Calculated properties

Within DFT (r2SCAN), ZnO (P63mc) with Mo on 1.39% of the Zn sites (5.9×10²⁰ cm⁻³) (periodic array of neutral dopants, at the undoped r2SCAN lattice, site symmetry 3m, no spin-orbit coupling) (remark: not checked against measurements) is found to have an average energy above E_V of the second-lowest minority-spin Mo d-derived level in the CB of 3.81 eV, an E_bottom of the second-lowest minority-spin Mo d level in the CB measured from the VBM of 3.62 eV, an E_top − E_VBM of the second-lowest minority-spin Mo d-derived level in the conduction band of 3.94 eV, an electron occupancy of the next-to-lowest minority-spin Mo d level lying in the conduction band of 0.0 % and an on-site Mo weight of the 2nd-lowest minority-spin Mo d state in the CB of 48 %.